PBEsol+D3 run on Br1 Cl5 Cs2 Sn1 in I4mm (remark: doubtful) finished: direction-averaged hole mass m_h (harmonic mean) = 1.240 m₀
mBEEF run on Ga2 Ge1 Ni9 in P3̄m1 finished: density of states N(E) averaged over approximately E_F ± 0.4 eV = 0.550 states/eV per atom, DOS spin polarization near E_F = -45.73 %, largest single-site spin moment (m_max) = 0.325 μ_B
mBJ run on Al1 Ga4 N5 in I4̄m2, 8 GPa finished: theoretical energy gap = 3.5 eV [experiment: Al0.2Ga0.8N (alloy, P63mc): optical gap = 3.88 eV (film, n-type, on sapphire, from transmission cut-off near 320 nm, nominal composition, optical transmission)]
optB86b-vdW run on Mo1 S2 Se2 Sn1 in P6̄m2 finished: lowest optical phonon frequency at Γ (imaginary shown as negative) = 29.83 cm⁻¹